Computed values

When an O vacancy with added OH near the interface of SiO2 on Si0.75Ge0.25(001) strained to Si (z = 0.3 Å into Si<sub>0.75</sub>Ge<sub>0.25</sub>, with z = 0 at interface 1) is calculated with HISS (remark: one site in one model; a lower structure may be missing; not checked against measurements), the energy released on binding a free OH radical, E<sub>F</sub> at the VBM of Si<sub>0.75</sub>Ge<sub>0.25</sub> is 4.94 eV, the E<sub>b</sub> (>0 bound, free OH radical reference) at midgap E<sub>F</sub> of Si<sub>0.75</sub>Ge<sub>0.25</sub> is 4.36 eV and the E<sub>b</sub>(OH) relative to the isolated OH radical, E<sub>b</sub> > 0 if bound, E<sub>F</sub> = E<sub>C</sub> of Si<sub>0.75</sub>Ge<sub>0.25</sub> is 3.77 eV.